Compound & Symmetry & System & Functional & Remark & E$_{vac}$ − E$_{CBM}$ [eV] & experiment \\
\hline
LiScSi2O6 & C2/c & (100) surface, ending in half a plane of O over O, Si, half a plane of O and LiSc, from the bulk band edges & hybrid DFT (HSE06) & - & 2.24 & - \\
SrIn$_2$Se$_4$ & Fddd & (001) surface plane, terminated by a half-occupied layer of Se over 2 Sr, 2 Se, In, In, 4 Se, In, In, 2 Se, 2 Sr, 2 Se and In, from the bulk band edges & r2SCAN+rVV10 & - & 3.30 & - \\
Zn2Fe3VO8 & C2/m & (100) surface, ending in FeVO4 over Zn, from the bulk band edges & r2SCAN+U & - & 4.38 & - \\
Ba$_2$CaF$_6$ & Immm & (001) surface plane, terminated by Ba over 2 F, from the bulk band edges & DFT (r2SCAN) & - & -0.87 & - \\
Ag$_3$AsSe$_3$ & R3c & (11$\bar{2}$0) surface plane, terminated by Se over a half-occupied layer of As and Ag, from the bulk band edges & hybrid DFT (HSE06) & - & 3.63 & - \\
Sm$_2$SCl$_4$ & C2/c & (311) surface plane, terminated by 2 Cl over SCl, from the bulk band edges & DFT (r2SCAN) & 4f levels left out & 3.57 & - \\
α-cristobalite silica & - & (101) surface plane, terminated by O over SiO, from the bulk band edges & hybrid DFT (HSE06) & - & 1.10 & SiO2 (amorphous): electron affinity 0.9 eV (298 K) \\
Li2Mn(SO4)2 & P21/c & (010) surface, ending in O (out of LiO2) over SO, LiO (out of LiO2) and O, from the bulk band edges & r2SCAN+U & - & 2.73 & - \\
NbMoO$_4$ & Cmmm & (111) surface plane, terminated by 2 O over NbMo, from the bulk band edges & r2SCAN+U & - & 4.40 & - \\
lanthanum oxyorthosilicate & P2$_1$/c & (010) surface plane, terminated by O over La, from the bulk band edges & hybrid DFT (HSE06) & - & 0.64 & - \\
Ga$_2$VMoO$_6$ & C2/c & (110) surface plane, terminated by O over V, from the bulk band edges & r2SCAN+U & - & 4.08 & - \\
MnCrF$_4$ & P2$_1$/c & (100) surface plane, terminated by F over Cr, from the bulk band edges & hybrid DFT (HSE06) & - & 1.53 & - \\